clean cubic TaN(100) in a distorted geometry, C atom (in CF2; bonded to 2 F, and to Ta of the surface) of reacted CF4 (split into CF2 (on Ta) and 2 × F (on Ta)), coverage = 0.65/nm2 / RPBE ΔSCF on r2SCAN+rVV10 geometries (remark: not checked against measurements; the thin slab distorts; the surface is metastable, as it has a lower form; the slab is probably too thin, so it may be 0.4 eV off; other products may be lower) / C 1s binding energy shift relative to C bonded to 4 F in gas-phase CF$_4$, with the work function of the adsorbate-free surface added -12.02 eV
reactant-side complex (gas-phase ligand exchange, GeCl$_4$ + Al(C$_2$H$_5$)$_3$ → GeCl$_3$CH$_2$CH$_3$ + Al(C$_2$H$_5$)$_2$Cl), in the singlet electronic state / ωB97X-D3(BJ) / relative entropy at 298 K and 1 bar (vs. separated reactants) -164.3 J/(mol K) / overall charge on the first reactant's atoms by Hirshfeld (stockholder) partitioning 0.25 e
aqueous cleavage of the Si-O bond of Si(OSi(OH)3)2(OH)-OSi(OH)3 (a cluster model of SiO2) by water, associative route in pure H₂O, 3 explicit waters in addition to the reactants / ωB97M-V/SMD//B3LYP-D4 (remark: this method missed its lab check; in ωB97M-V/SMD it lies below a neighboring minimum, so is no barrier from that side) / ΔG$_{TS1}$ referenced to the separate reactants (Si–O bond making and H transfer, T = 25 °C) 68.5 kJ mol⁻¹
gas-phase dissociation GaH(NMe2)⁺ → Ga(NMe2) + H⁺ / ωB97M-V//ωB97X-D3(BJ) (remark: not checked against measurements) / dissociation energy D_0 8.19 eV
reaction step from IrCl(CO)$_3$* and BH$_2$* to Ir(CO)$_3$* and BH$_2$Cl* on the Ir(111) facet / harmonic transition-state theory on optB88-vdW//rev-vdW-DF2 (remark: the same calculation in rev-vdW-DF2 missed its lab check on barriers; only an estimate, as no saddle converged; further bonds break past the saddle) / common logarithm of the rate constant of the forward reaction in s⁻¹ per site, at 200 °C and unit coverages 7.0 / common logarithm of the rate constant of the forward reaction in s⁻¹ per site, at 300 °C and unit coverages 7.9 / common logarithm of the rate constant of the forward reaction in s⁻¹ per site, at 400 °C and unit coverages 8.6 / log₁₀(k_−1/s⁻¹), reverse step, per site with θ = 1 for each reacting adsorbate, T = 300 °C 7.0
the aqueous conversion of [Cu(H2P2O7)(H2O)5] (octahedral, doublet, ligand bound by 1 phosphoryl O, protonated at phosphoryl O ×2) to [Cu(H2P2O7)(H2O)3] (square pyramidal, doublet, ligand bound by 2 phosphoryl O, protonated at phosphoryl O ×2), balanced by liquid water; ligand, in any protonation state: pyrophosphate / ωB97M-V/SMD//B3LYP-D4 with no outer waters (remark: not checked against measurements) / standard ΔG at 25 °C -13.2 kJ mol⁻¹
perovskite BaSnO3, (111) film at +2% biaxial strain, space group R-3m / r2SCAN+rVV10 (remark: not checked against measurements; functionals give different space groups) / strain energy with respect to the stress-free structure 56.6 meV per formula unit / average in-plane stress (tensile positive) 6.3 GPa
amorphous HfO$_2$ film surface with an areal OH density of 6.7/nm², reaction Hf(NMe2)4 → HfC8H24N4(H)* (in which the surface's O-H bond parts, with what it took from the surface in brackets; Hf(NMe2)4 = tetrakis(dimethylamido)hafnium) at a full inhibitor layer of aniline (bound by aniline + OH* → C6H6N* + H2O; 4.2 per nm²), at a gas pressure of 10 Pa, in a 1.19 nm² simulation cell / transition-state theory on ωB97M-V//r2SCAN+rVV10 (remark: not checked against measurements; one patch of a glass that a learned potential made; with estimated vibrations) / E$_a$(from adsorbed state, 250 °C) in the Arrhenius rate law 1.30 eV / log10[k(250 °C)/s⁻¹] for the adsorbed precursor state reacting -3.5 / log10 of forward reaction events per site per second at 250 °C, disregarding the reverse reaction -11.7